Calculated properties

Crystal & Symmetry & Functional & Remark & Result \\
\hline
ZrCu$_{3}$Zn & P2$_{1}$/m & DFT (r2SCAN) & - & unscreened Drude plasma energy 3.85 eV; minimum Drude plasma frequency over polarization directions 2.89 eV; lowest plasmon excitation energy 13.79 eV; −ε$_{1}$/ε$_{2}$ at 633 nm 0.30; solar absorptivity of the opaque material 38 %; T$_{lum}$ (film thickness 10 nm) 27 % \\
CeIr3 & P63/mmc & DFT (r2SCAN) & - & shortest Ir–Ir distance 2.63 Å; first-neighbor distance r(Ce–Ir) 3.03 Å \\
Ta$_{4}$CoCu & P4/mcc & DFT (r2SCAN) & - & principal component of the electric field gradient at the tantalum site 10.4 ×10²¹ V/m²; tantalum electric field gradient (EFG) asymmetry parameter 0.53; Ta quadrupolar coupling constant C$_{Q}$ (absolute value) 797 MHz; highest nuclear quadrupole resonance frequency of tantalum 166 MHz; principal component of the electric field gradient at the cobalt site 0.62 ×10²¹ V/m²; cobalt electric field gradient (EFG) asymmetry parameter 0.00 \\
Sc$_{4}$NiRh$_{2}$Pt & R$\bar{3}$m & DFT (r2SCAN) & metallic, and in good metals electrons carry most of the heat & Pugh ratio (K/G) 2.96; longitudinal elastic wave velocity (v$_{l}$) 5.04 km s⁻¹; shear-wave speed c$_{s}$ 2.43 km s⁻¹; v$_{m}$ 2.74 km s⁻¹; Debye temperature 319 K; minimum lattice thermal conductivity κ$_{min}$ 0.85 W/m·K \\
SrPr2Se4 & I-42d & r²SCAN+rVV10 shifted to the HSE06 gap & - & ordinary index n$_{o}$ at 589 nm (E ⊥ c) 3.01; n$_{c}$(589 nm) 3.00 \\
ZrPd$_{5}$Au$_{6}$ & Immm & DFT (r2SCAN) & - & total DOS at the Fermi energy calculated with SOC 0.40 per eV per atom \\
Rh4CuGa5 & P4/mmm & DFT (r2SCAN) & - & occupation n_4p per Ga atom 2.1; mean energy of the filled gallium 4p states measured from the Fermi level -4.84 eV \\
Cu$_{2}$V$_{7}$S$_{12}$ & P$\bar{1}$ & DFT (r2SCAN) & - & ΔE$_{f}$ -1.07 eV/atom \\
Mn2F7 & P-1 & r²SCAN+U+rVV10 & - & 11 component of the elastic stiffness tensor in Voigt notation 60.2 GPa; 12 component of the elastic stiffness tensor in Voigt notation 15.9 GPa; 13 component of the elastic stiffness tensor in Voigt notation 22.5 GPa; 22 component of the elastic stiffness tensor in Voigt notation 26.1 GPa; 23 component of the elastic stiffness tensor in Voigt notation 11.5 GPa; 33 component of the elastic stiffness tensor in Voigt notation 40.6 GPa \\
BaAg$_{4}$Zn$_{4}$ & I4/m & DFT (r2SCAN) & - & unscreened Drude plasma energy 4.79 eV; minimum Drude plasma frequency over polarization directions 4.31 eV; lowest plasmon excitation energy 7.62 eV; −ε$_{1}$/ε$_{2}$ at 633 nm 1.2; solar absorptivity of the opaque material 26 %; T$_{lum}$ (film thickness 10 nm) 33 % \\
Ag$_{4}$Te$_{3}$S$_{8}$ & R$\bar{3}$m & DFT (r2SCAN) & - & average net Bader charge per Ag atom 0.47 e; average net Bader charge per Te atom 1.24 e; average net Bader charge per S atom -0.70 e \\
Sc$_{4}$Bi$_{2}$AsSe & P2/m & DFT (r2SCAN) & - & first-neighbor distance r(Sc–As) 2.75 Å; first-neighbor distance r(Sc–Se) 2.80 Å; first-neighbor distance r(Sc–Bi) 2.94 Å \\
CaYZn$_{2}$Al$_{2}$ & P$\bar{3}$m1 & DFT (r2SCAN) & - & Al quadrupolar coupling constant C$_{Q}$ (absolute value) 10.6 MHz; highest nuclear quadrupole resonance frequency of aluminum 3.18 MHz \\
C$_{11}$H$_{12}$N$_{2}$O$_{4}$S & P$\bar{1}$ & r²SCAN+rVV10 & - & electron mass 10° off the [110] direction 1.3 mₑ; electron mass 15° off the [1$\bar{1}$0] direction 2.1 mₑ; electron mass 5° off the ab-plane normal 20 mₑ \\
Cr$_{2}$Pd$_{9}$Au & P4/mmm & DFT (r2SCAN) & - & N(E$_{F}$) 1.40 per eV per atom \\
LaAl$_{3}$(BO$_{3}$)$_{4}$ & R32 & DFT (r2SCAN) & - & average net Bader charge per La atom 2.23 e; average net Bader charge per Al atom 2.61 e; average net Bader charge per B atom 2.43 e; average net Bader charge per O atom -1.65 e \\
C$_{2}$H$_{2}$O$_{4}$Pb & P2$_{1}$2$_{1}$2$_{1}$ & r²SCAN+rVV10 & - & average net Bader charge per Pb atom 1.54 e; average net Bader charge per H atom 0.10 e; average net Bader charge per C atom 1.68 e; average net Bader charge per O atom -1.27 e \\
LaAg$_{4}$Ga$_{2}$ & Cmmm & DFT (r2SCAN) & - & interband ε$_{2}$ at 0.5 eV 89; interband ε$_{2}$ at 0.75 eV 48; interband ε$_{2}$ at 1 eV 26; interband ε$_{2}$ at 1.25 eV 20; interband ε$_{2}$ at 1.5 eV 19; interband ε$_{2}$ at 2 eV 16 \\
Ba$_{4}$SnSb$_{4}$ & P4$_{2}$/nmc & r²SCAN+rVV10 & - & ΔE$_{f}$ -1.08 eV/atom \\
NaSbP$_{2}$S$_{6}$ & P2$_{1}$/c & DFT (r2SCAN) & - & first-neighbor distance r(P–S) 1.98 Å; first-neighbor distance r(Sb–S) 2.60 Å; first-neighbor distance r(Na–S) 3.00 Å \\
Sr$_{2}$Y$_{2}$Ge$_{2}$O & I4/mmm & DFT (r2SCAN) & - & 11 component of the elastic stiffness tensor in Voigt notation 138 GPa; 12 component of the elastic stiffness tensor in Voigt notation 41.6 GPa; 13 component of the elastic stiffness tensor in Voigt notation 24.2 GPa; 33 component of the elastic stiffness tensor in Voigt notation 96.2 GPa; 44 component of the elastic stiffness tensor in Voigt notation 35.4 GPa; 66 component of the elastic stiffness tensor in Voigt notation 61.6 GPa \\
Mo$_{2}$Ru$_{5}$SiB$_{2}$ & P4/mbm & DFT (r2SCAN) & - & occupation n_4d per Mo atom 5.0; mean energy of the filled molybdenum 4d states measured from the Fermi level -3.05 eV; occupation n_4d per Ru atom 7.3; mean energy of the filled ruthenium 4d states measured from the Fermi level -3.50 eV; occupation n_3p per Si atom 2.6; mean energy of the filled silicon 3p states measured from the Fermi level -4.86 eV \\
WPt$_{12}$Ga$_{3}$ & P4/mmm & DFT (r2SCAN) & - & 11 component of the elastic stiffness tensor in Voigt notation 336 GPa; 12 component of the elastic stiffness tensor in Voigt notation 199 GPa; 13 component of the elastic stiffness tensor in Voigt notation 196 GPa; 33 component of the elastic stiffness tensor in Voigt notation 325 GPa; 44 component of the elastic stiffness tensor in Voigt notation 90.2 GPa; 66 component of the elastic stiffness tensor in Voigt notation 104 GPa \\
BaEuAu2 & Pmn21 & DFT (r2SCAN) & - & calculated fundamental gap including spin–orbit effects 0.00 eV \\
PuCl$_{4}$ & Cmmm & r²SCAN+rVV10 shifted to the HSE06 gap & - & n (E ∥ a, λ = 589 nm) 2.24; n$_{b}$(589 nm) 1.85; n$_{c}$(589 nm) 2.02 \\
NiPdAl$_{2}$ & P4/mmm & DFT (r2SCAN) & - & ω$_{p}$ 7.35 eV; √⟨v_F²⟩ 8.92 ×10⁵ m/s; ρ$_{0λ}$ product 8.27 ×10⁻¹⁶ Ω m²; minimum plasma frequency 7.15 eV; ħω_p (max) 7.45 eV; figure of merit ρλ along the optimal transport axis 8.09 ×10⁻¹⁶ Ω m² \\
Na$_{2}$Li$_{2}$CoTeO$_{6}$ & C2 & r²SCAN+U & - & mean local plus induced spin moment per Co atom 3 μ_B \\
Ca$_{3}$Mn$_{2}$V$_{3}$O$_{12}$ & Ia$\bar{3}$d & r²SCAN+U & - & atomic volume 12.3 Å^3/atom \\
Sr$_{5}$Cd$_{4}$In & P4/mmm & DFT (r2SCAN) & - & interband ε$_{2}$ at 3 eV 4.5; interband ε$_{2}$ at 5 eV 3.5 \\
Ti$_{2}$VAl & Fm$\bar{3}$m & DFT (r2SCAN) & - & absorption cross section per unit volume of a small sphere in water from 400 to 700 nm 10 μm²/μm³; absorption cross section per unit volume of a small sphere in water from 700 to 1350 nm 4.8 μm²/μm³ \\
Ca$_{6}$AgZn$_{2}$ & Immm & DFT (r2SCAN) & - & volume magnetization μ$_{0M}$ 0.010 T; spin polarization of the density of states at the Fermi level 1 % \\
CsNiP$_{3}$O$_{9}$ & R3 & r²SCAN+U & - & avg. Bader vol. (Cs) 34.7 Å³; avg. Bader vol. (Ni) 8.7 Å³; avg. Bader vol. (P) 3.0 Å³; avg. Bader vol. (O) 16.4 Å³ \\